DFT results

crystal, symmetry, method, free-carrier plasma frequency [eV], r.m.s. Fermi speed [×10⁵ m/s], ρ0 × λ [×10⁻¹⁶ Ω m²], smallest principal plasma frequency [eV], maximum plasma energy ħω_p [eV], resistivity × MFP along the best axis [×10⁻¹⁶ Ω m²]
Sr₂IrSnN, P4/mmm, r²SCAN, 4.44, 5.24, 15.4, 4.08, 5.08, 13.8
BaSr₁₂, I4/m, r²SCAN, 2.64, 4.64, 34.5, 2.60, 2.70, 33.7
Sc₄Au₅In, P4/mmm, r²SCAN, 4.76, 5.66, 12.8, 4.32, 4.97, 11.7
Mg2CuAl3, P63/mmc, r²SCAN, 5.84, 8.06, 12.7, 4.31, 6.48, 10.8